DFT (PBEsol) predicts that rhombohedral SnYN2 (R-3m) has a Debye temperature Θ_D from the average sound velocity of 432.4 K.

BEEF-vdW predicts that orthorhombic TiRuCN (Amm2) has an electronic density of states near the Fermi level (within about 0.2 eV) of 0.672 states/eV per atom.

WC gives wurtsalt ZrZnN2 (external pressure of 10 GPa) an average volume per atom of 11 Å³/atom.

r²SCAN+SOC gives tetragonal Hg2ZrHf (P4mm) an electronic density of states near the Fermi level (within about 0.2 eV) of 0.843 states/eV per atom and a ⟨v_F⟩ of 3.605 10⁵ m/s.

PBEsol+DMFT gives monoclinic Ta2Cr2C3 (C2/m) a maximum long-time d-shell magnetic moment in the paramagnetic phase of 0.219 μ_B, a max. d-shell μ_inst of 1.892 μ_B and a quasiparticle mass renormalisation of 1.201.

r2SCAN meta-GGA gives Zr6Ti4MgAg (I4/mmm) an average volume per atom of 21 Å³/atom.

r2SCAN meta-GGA predicts that cubic CsRbS (F-43m) has a wavenumber of the lowest-lying optical phonon at the Brillouin zone centre (negative if imaginary) of 70.90 cm-1.

HSE06+D3 predicts that CBrN (Pmmn) (at 2 GPa) has a theoretical direct band gap of 6.349 eV.